According to PBEsol, tetragonal Si<sub>5</sub>C<sub>3</sub>Ge<sub>2</sub> (I-4m2) (+1.6% isotropic strain within the (001) plane) (remark: doubtful) has an E<sub>strain</sub> of 4.022 meV atom⁻¹. According to r2SCAN, hexagonal BeNaSb (P6<sub>3</sub>/mmc) (-2.4% isotropic strain within the (0001) plane) has an E<sub>strain</sub> of 14.65 meV atom⁻¹ and a mean in-plane stress σ<sub>∥</sub> (positive = tensile) of -4.256 GPa. At the PBEsol level, tetragonal In<sub>2</sub>Sc<sub>5</sub>N<sub>7</sub> (I4/mmm) (-2.25% isotropic strain within the (001) plane) (remark: doubtful) shows an E<sub>strain</sub> of 17.06 meV atom⁻¹. At the r2SCAN+D3(BJ) level, monoclinic SnGeS<sub>2</sub>Se<sub>2</sub> (Pm) (+2.4% uniaxial strain parallel to [001]) shows an E<sub>strain</sub> of 4.801 meV atom⁻¹ and a uniaxial stress (+ tensile, − compressive) of 2.749 GPa. At the PBEsol level, monoclinic Ge<sub>3</sub>Si<sub>3</sub>N<sub>8</sub> (C2) (-1.6% isotropic strain within the (001) plane) shows an E<sub>strain</sub> of 8.331 meV atom⁻¹ and a mean in-plane stress σ<sub>∥</sub> (positive = tensile) of -8.071 GPa. At the MEAM (force field) level, 21R-SiC (R3m) (+1.5% uniaxial strain along [1-100]) shows an E<sub>strain</sub> of 2.559 meV atom⁻¹ and a uniaxial stress (+ tensile, − compressive) of 5.299 GPa. According to PBEsol, monoclinic SnSi<sub>7</sub>Ge<sub>8</sub> (Pm) (+2% equibiaxial strain in (100), other strain components zero) has an E<sub>strain</sub> of 9.475 meV atom⁻¹ and a mean in-plane stress σ<sub>∥</sub> (positive = tensile) of 3.417 GPa. According to GFN1-xTB (tight binding), triclinic Ti<sub>5</sub>HfN<sub>6</sub> (P-1) (+2.4% isotropic strain within the (100) plane) has an E<sub>strain</sub> of 14.17 meV atom⁻¹ and a mean in-plane stress σ<sub>∥</sub> (positive = tensile) of 8.437 GPa. At the PBEsol level, monoclinic Zn<sub>2</sub>LiO<sub>3</sub> (C2/c) (-2.4% uniaxial strain parallel to [010]) shows an E<sub>strain</sub> of 1.627 meV atom⁻¹ and a uniaxial stress (+ tensile, − compressive) of -2.679 GPa. At the GFN1-xTB (tight binding) level, rutile TiO<sub>2</sub> (-0.5% isotropic strain within the (001) plane) shows an E<sub>strain</sub> of 0.363 meV atom⁻¹ and a mean in-plane stress σ<sub>∥</sub> (positive = tensile) of -1.259 GPa. According to LDA, orthorhombic GeSi<sub>3</sub>O<sub>8</sub> (Cmmm) (+3.38% shear deformation between [010] and [001]) has an E<sub>strain</sub> of 5.706 meV atom⁻¹ and a shear component of the stress tensor of 6.649 GPa. According to MACE-MPA-0 (machine-learned potential), hexagonal Rh<sub>5</sub>B<sub>4</sub> (P6<sub>3</sub>/mmc) (+2% uniaxial deformation along [11-20], cell otherwise fixed) has an E<sub>strain</sub> of 4.794 meV atom⁻¹ and a uniaxial stress (+ tensile, − compressive) of 6.799 GPa. According to r2SCAN, trigonal ZnHgCdTe<sub>3</sub> (P3m1) (-3.6% isotropic strain within the (0001) plane) has an E<sub>strain</sub> of 21.74 meV atom⁻¹ and a mean in-plane stress σ<sub>∥</sub> (positive = tensile) of -3.019 GPa. At the PET-OMAD-S (machine-learned potential) level, tetragonal Al<sub>2</sub>YLaO<sub>6</sub> (I-42m) (+1% isotropic strain within the (100) plane) shows an E<sub>strain</sub> of 2.532 meV atom⁻¹ and a mean in-plane stress σ<sub>∥</sub> (positive = tensile) of 3.801 GPa. According to MACE-MPA-0 (machine-learned potential), monoclinic ZrHfSr<sub>2</sub>O<sub>6</sub> (P2<sub>1</sub>/c) (+2.4% isotropic strain within the (001) plane) has an E<sub>strain</sub> of 13.94 meV atom⁻¹ and a mean in-plane stress σ<sub>∥</sub> (positive = tensile) of 6.337 GPa. At the LDA level, InScO3 (R32) (+2.25% shear strain between [1-100] and [0001]) shows an E<sub>strain</sub> of 1.343 meV atom⁻¹ and a shear component of the stress tensor of 1.596 GPa. At the r2SCAN level, Zn2Cd4SeTe5 (Pmm2) (+2.4% biaxial strain in the (010) plane, other dimensions held) (remark: doubtful) shows an E<sub>strain</sub> of 10.44 meV atom⁻¹. According to PET-OMat-S (machine-learned potential), GaInO<sub>3</sub> II (-3% isotropic strain within the (11-20) plane) has an E<sub>strain</sub> of 16.31 meV atom⁻¹ and a mean in-plane stress σ<sub>∥</sub> (positive = tensile) of -7.132 GPa. At the PBEsol level, Ge4Si (Imma) (-1% biaxial strain in the (010) plane) shows an E<sub>strain</sub> of 2.393 meV atom⁻¹ and a mean in-plane stress σ<sub>∥</sub> (positive = tensile) of -1.734 GPa. According to PET-MAD-S 1.6 (machine-learned potential), monoclinic HfO2 (P21/c) (-1.2% biaxial strain in the (001) plane) has an E<sub>strain</sub> of 4.364 meV atom⁻¹ and a mean in-plane stress σ<sub>∥</sub> (positive = tensile) of -5.035 GPa. At the SevenNet-0 (machine-learned potential) level, HfNb2TiO8 (Pm) (+1.2% uniaxial strain along [100]) shows an E<sub>strain</sub> of 0.574 meV atom⁻¹ and a uniaxial stress (+ tensile, − compressive) of 1.321 GPa. At the r2SCAN level, monoclinic AlIn<sub>3</sub>N<sub>4</sub> (Pc) (+2% isotropic strain within the (001) plane) shows an E<sub>strain</sub> of 9.339 meV atom⁻¹ and a mean in-plane stress σ<sub>∥</sub> (positive = tensile) of 5.406 GPa. At the GFN1-xTB (tight binding) level, cubic Pb<sub>4</sub>TeSe<sub>3</sub> (Pm-3m) (-2.4% uniaxial strain parallel to [111]) shows an E<sub>strain</sub> of 2.322 meV atom⁻¹ and a uniaxial stress (+ tensile, − compressive) of -1.099 GPa. At the PET-MAD-S 1.6 (machine-learned potential) level, rock salt TiN (Fm-3m) (+2% equibiaxial strain in (110), other strain components zero) shows an E<sub>strain</sub> of 13.62 meV atom⁻¹ and a mean in-plane stress σ<sub>∥</sub> (positive = tensile) of 10.97 GPa.